Compound	Symmetry	Method	Shear modulus [GPa]	Young's modulus [GPa]
half-Heusler TaPtGa	-	r²SCAN	79	208
rhombohedral Ba₂Pd₃O₈	R3̄m	r²SCAN	32	88
CaCoRh2O5	Cmcm	r2SCAN+U	65	175
cubic NaSrHgBi	F4̄3m	r2SCAN+rVV10	17	44
CoIrSb6	Pccm	r²SCAN	67	163
trigonal LiScS₂	P3m1	r2SCAN+rVV10	16	44
rhombohedral LaScSb₂	R3̄m	r²SCAN	35	87
Ni2Ir2Pt	I4/mmm	GGA-PBEsol	145	375
RbLi2I2Br	Pmn21	r2SCAN+rVV10	4	11
orthorhombic ZnBe₂Se₂S	Imm2	r²SCAN	49	122
Nb2V	P-3m1	r2SCAN+D4	32	89
Zn16Zr15TiN32	P3m1	r²SCAN	87	228
trigonal LiRh₂Ga₃	P3̄m1	GGA-PBEsol	57	151
MnCoSi4	Cmce	r²SCAN	137	331
monoclinic Pt₆SbAsTe₂	P2₁/m	r2SCAN+D4	29	78
orthorhombic La₂Cu₂O₅	Pbam	r2SCAN+U	59	154
tetragonal Tb₂Au₂Sn	P4/mbm	r²SCAN	37	99
cubic Sc₂PdAg	Fm3̄m	GGA-PBEsol	31	86
monoclinic TlVTeO₆	Cc	r2SCAN+U	74	182
orthorhombic Fe₂Pt₃Sn	Cmmm	r²SCAN	77	205
cubic Cu₃WO₆	Pa3̄	r2SCAN+U	60	157
orthorhombic Lu₂Cu₂O₅	Pna2₁	r2SCAN+U	60	158
Li3Ti4O8	Cm	r²SCAN	111	267
monoclinic Zn₂AuInSn₂Te₈	C2/m	r2SCAN+rVV10	13	37